Simulation summary

1. a bilayer of HfSSe (S-Hf-Se from the bottom) on SnS2 in AbC BcA stacking, sites lettered from the bottom, anions in capitals, strained to a common lattice: HSE06-D3(BJ) on r²SCAN+rVV10 geometries (remark: not checked against measurements; sensitive to the layer spacing, which this method didn't relax) relative stacking energy (AbC AbC taken as zero) 19.57 meV per unit cell
2. ZrSSe(S-Zr-Se)/HfSe$_{2}$, halfway between AbC AbC and AbC BcA, ZrSSe on top and its atoms listed from the bottom, site order bottom to top, uppercase = anion, coherently strained layers: r²SCAN+rVV10 (remark: not checked against measurements) relative stacking energy (AbC AbC taken as zero) 24.92 meV per unit cell, interlayer spacing d (between the facing atomic planes) 3.214 Å, electrostatic potential jump from the vacuum below to the vacuum above -98.3 mV
3. ZrSSe/ZrS$_{2}$ heterobilayer, ZrSSe top layer (Se-Zr-S from below) offset by 1/6 of the cell's long diagonal from AbC CaB stacking, site labels read bottom to top with capitals for anions, layers strained to one common lattice, AbC AbC stacking at 1/3: r²SCAN+rVV10 (remark: not checked against measurements) relative stacking energy (AbC AbC taken as zero) 50.11 meV per unit cell, interlayer spacing d (between the facing atomic planes) 3.391 Å, electrostatic potential jump from the vacuum below to the vacuum above 68.6 mV
4. bilayer of PtSSe (S-Pt-Se from the bottom) midway between AbC AbC and AbC BcA stacking, site order: bottom to top, uppercase = anion: LDA (remark: not checked against measurements) relative stacking energy (AbC AbC taken as zero) 101.33 meV per unit cell, interlayer spacing d (between the facing atomic planes) 2.854 Å, electrostatic potential jump from the vacuum below to the vacuum above 1116.8 mV
5. a parallel bilayer of CdI2-type CaCl2 midway between AbC AbC and AbC BcA stacking, sites lettered from the bottom, anions in capitals: optB86b-vdW (remark: not checked against measurements) relative stacking energy (AbC AbC taken as zero) 10.84 meV per unit cell, interlayer spacing d (between the facing atomic planes) 3.077 Å
6. parallel bilayer of CdI2-type ZnBr2 midway between AbC AbC and AbC BcA stacking, site order: bottom to top, uppercase = anion: LDA (remark: not checked against measurements) relative stacking energy (AbC AbC taken as zero) 11.40 meV per unit cell, interlayer spacing d (between the facing atomic planes) 3.266 Å